## 4H-SiC, V<sub>Si</sub>-Mg<sub>Si</sub> associate, 4H polytype, charge +1, spin 3/2, on the quasi-cubic site of Si and the quasi-cubic site of Si, about C1 symmetry, nucleus: Si with 4 C at 1.84 to 1.89 Å, 1.84 Å from the atom with the most spin
HSE06 hybrid DFT results
remark: a state with opposed spins is lower; the ground state is unsure; the isotropic part lacks core polarization
²⁹Si principal hyperfine coupling constant (smallest in magnitude): 11.5 MHz
median-magnitude eigenvalue of A(²⁹Si): 11.9 MHz
largest-magnitude principal value of the ²⁹Si hyperfine tensor: 12.5 MHz

## c-Si, C<sub>i</sub>-Sn<sub>Si</sub> associate, charge -1, spin 1/2, about Cs symmetry, nucleus: Si with 1 C at 1.76 Å and 2 Si at 2.29 Å, with the most spin
HSE06 hybrid DFT results
remark: probably depends on the cell's size; the isotropic part lacks core polarization
²⁹Si principal hyperfine coupling constant (smallest in magnitude): -109 MHz
median-magnitude eigenvalue of A(²⁹Si): -110 MHz
largest-magnitude principal value of the ²⁹Si hyperfine tensor: -217 MHz